formula  space group  theory  result
trigonal WMoSSe₃  P3m1, no. 156  WC  calculated direct gap E_g,dir 1.045 eV
trigonal InGa₃N₃As  P3m1, no. 156  PET-OMat-S (machine-learned potential)  E_form -0.11 eV per atom